Q: What does DFT-r2SCAN give for N-site As paired with Ga-site Ge (As_N–Ge_Ga) in wurtzite gallium nitride (space group P6₃mc, no. 186) (charge +1) (remark: such values missed their lab check, which had only other elements)?
A: The initial-state Ga 2p core-level binding-energy shift relative to the perfect crystal, averaged over 3 atoms 2.8 Å from the defect center is 0.55 eV, the initial-state Ga 2p BE shift vs. pristine bulk (one atom, 3.0 Å from defect center) is 0.63 eV, the initial-state Ga 2p core-level binding-energy shift relative to the perfect crystal, averaged over 4 atoms 3.3 Å from the defect center is 0.52 eV, the initial-state Ga 2p core-level binding-energy shift relative to the perfect crystal, averaged over 2 atoms 3.8 Å from the defect center is 0.46 eV and the initial-state Ga 2p core-level binding-energy shift relative to the perfect crystal, averaged over 2 atoms 4.0 Å from the defect center is 0.42 eV.

Task: estimate the DFT-r2SCAN result for Ca on Ga's site next to Si on Ga's site in β-Ga2O3 (space group C2/m) (charge 0, on the Ga site with 6 O at 1.94 to 2.07 Å and the Ga site with 4 O at 1.84 to 1.87 Å) (remark: such values missed their lab check, which had only other elements).
Answer: initial-state Ga 2p BE shift vs. pristine bulk (one atom, 2.7 Å from defect center) 0.21 eV, initial-state Ga 2p BE shift vs. pristine bulk (one atom, 2.8 Å from defect center) -0.02 eV, initial-state Ga 2p BE shift vs. pristine bulk (one atom, 3.6 Å from defect center) 0.34 eV, initial-state Ga 2p BE shift vs. pristine bulk (one atom, 4.0 Å from defect center) 0.29 eV and initial-state Ga 2p BE shift vs. pristine bulk (one atom, 4.2 Å from defect center) -0.25 eV

Task: estimate the DFT-r2SCAN result for Ga-site Mg paired with P-site O (Mg_Ga–O_P) in 3C-gallium phosphide (charge 0) (remark: such values missed their lab check, which had only other elements; one k-point can split like atoms by about 0.3 eV).
Answer: initial-state Ga 2p core-level binding-energy shift relative to the perfect crystal, averaged over 3 atoms 2.6 Å from the defect center 0.90 eV, initial-state P 2p core-level binding-energy shift relative to the perfect crystal, averaged over 3 atoms 3.2 Å from the defect center -0.62 eV, initial-state P 2p core-level binding-energy shift relative to the perfect crystal, averaged over 5 atoms 3.9 Å from the defect center 0.11 eV, initial-state Ga 2p core-level binding-energy shift relative to the perfect crystal, averaged over 2 atoms 4.1 Å from the defect center -0.18 eV and initial-state P 2p core-level binding-energy shift relative to the perfect crystal, averaged over 3 atoms 4.5 Å from the defect center 0.15 eV

Q: What does DFT-r2SCAN give for As-site S paired with a Ga vacancy (S_As–V_Ga) in CuAu-I ordered GaInAs₂ (In and Ga in alternate (001) planes (the real alloy is mostly random), charge -2) (remark: such values missed their lab check, which had only other elements; one k-point can split like atoms by about 0.3 eV)?
A: The initial-state Ga 2p BE shift vs. pristine bulk (one atom, 3.1 Å from defect center) is -0.21 eV, the initial-state In 3d core-level binding-energy shift relative to the perfect crystal, averaged over 2 atoms 3.2 Å from the defect center is -0.05 eV, the initial-state In 3d core-level binding-energy shift relative to the perfect crystal, averaged over 2 atoms 4.2 Å from the defect center is -0.52 eV, the initial-state Ga 2p core-level binding-energy shift relative to the perfect crystal, averaged over 2 atoms 4.3 Å from the defect center is -0.62 eV, the initial-state In 3d core-level binding-energy shift relative to the perfect crystal, averaged over 2 atoms 4.4 Å from the defect center is -0.54 eV and the initial-state In 3d core-level binding-energy shift relative to the perfect crystal, averaged over 2 atoms 5.2 Å from the defect center is -0.55 eV.